At the Boltzmann equation in r²SCAN+U level, FeMn₂KO₆ (P3̄1m, #162) (temperature: 300) (remark: without scattering by spins) shows a directionally averaged κ_L at 300 K (BTE, r2SCAN+U) of 6.67 W/(m·K), a lowest directional κ_L at 300 K (r²SCAN+U) of 1.27 W/(m·K) and a κ_lat anisotropy (most conductive over least conductive direction) at T = 300 K calculated with r2SCAN+U of 7.4. According to r²SCAN, from the Fermi surface, Heusler Zn₂AuCu has a mean plasma frequency of 9.37 eV. At the HSE06 level, TlK₂AsTe₃ (P2₁3, #198) shows a computed min. direct gap of 1.67 eV. At the r²SCAN+rVV10 level, LiGe3As3 (R3m) shows a bandwidth of hyperbolic dispersion of 0.00 eV, a C*_ab of 6, a CIELAB L* of 74, a red–green coordinate a* of -6, a CIE b* of -1 and a minimum ħω_p over polarizations of 2.05 eV. According to r²SCAN, Zr₃GeO₈ (I4̄2m, #121) has a hydrostatic piezoelectric charge coefficient of 0.0 pC/N, a maximum shear piezoelectric coefficient of 79.5 pC/N and a highest piezoelectric coupling k² for thickness-shear vibration of 43.0 %. At the r²SCAN level, Zr₈N₇ (Fm3̄m, #225) shows an enthalpy of formation of -1.83 eV per atom. According to DD-RSH-CAM with spin-orbit coupling, MgNb2O6 (Pbcn) has a computed E_g^dir − E_g (DD-RSH-CAM) of 0.00 eV. At the PBEsol level, Mo₃WBi₁₂Te₂O₃₆ (P1, #1) shows an atomic volume of 13.5 Å^3/atom.